First-principles data

* trigonal Sr2H3I (space group P-3m1), substitutional Te on the I site, substitution level 1/4: DFT (r2SCAN) (remark: doubtful: it includes the strain energy of another functional's geometry) substitutional energy 1.78 eV
* rhombohedral Li2FeCoO4 (space group R-3m), substitutional Cd on the Li site, substitution level 1/8: DFT-PBEsol substitutional energy 4.27 eV
* rhombohedral InAlS3 (space group R3c), substitutional Ge on the In site, substitution level 1/6: DFT-PBEsol (remark: doubtful: it includes the strain energy of another functional's geometry) substitutional energy 1.22 eV
* TaS2, substitutional Se on the S site in a sheet, substitution level 1/24: DFT-PBE (remark: doubtful: it includes the strain energy of another functional's geometry) substitutional energy 0.37 eV
* Ti3PtSi4 (space group Pm), Zr substituting for Ti (site 3 of 3), 1 in 12: DFT-PBEsol substitutional energy 0.00 eV
* cubic Li3TlTe3 (space group Pm-3m), substitutional Sn on the Tl site, substitution level 1/8: MACE-MPA-0 (machine-learned potential) substitutional energy -0.60 eV
* 6H-SiC (space group P63mc), In substituting for Si (site 3 of 3), 1 in 24: DFT-PBE substitutional energy 4.37 eV
* cubic Fe3Sn (space group Fm-3m), substitutional Pb on the Sn site, substitution level 1/8: DFT-PBEsol substitutional energy 1.46 eV
* rhombohedral PbMgSeTe (space group R3m), substitutional Bi on the Pb site, substitution level 1/7: DFT (LDA) (remark: doubtful: it includes the strain energy of another functional's geometry) substitutional energy 1.07 eV
* cubic Ti6IrAu (space group Pm-3), substitutional Cd on the Au site, substitution level 1/4: DFT (LDA) (remark: doubtful: it includes the strain energy of another functional's geometry) substitutional energy 1.63 eV
* InAlSb2 (space group R3m), Cd substituting for In, 1 in 7: RPBE+D3 (remark: doubtful: it includes the strain energy of another functional's geometry) substitutional energy 0.55 eV
* tungstenite (WS2) (space group P6_3/mmc), substitutional As on the S site, +2.4% (0001) epitaxial strain, dopant fraction 1/16: PBE+D3(BJ) substitutional energy 2.01 eV
* orthorhombic ordered W0.5Mo0.5Si2 (space group Imma), substitutional Ge on the Si site (next to 3 Mo, 5 Si and 2 W), substitution level 1/24: DFT-PBEsol substitutional energy 0.70 eV
* rhombohedral MoRe3S4Te4 (space group R3m), substitutional Al on the Mo site, substitution level 1/4: r²SCAN+D3(BJ) (remark: doubtful: it includes the strain energy of another functional's geometry) substitutional energy 1.32 eV
* tetragonal CuO (space group P4_2/mmc), substitutional Cl on the O site, substitution level 1/16: DFT-PBEsol (remark: doubtful) substitutional energy 1.84 eV
* tetragonal PbSiC2 (space group P-4m2), substitutional Ge on the Si site, substitution level 1/8: DFT-PBE substitutional energy 1.05 eV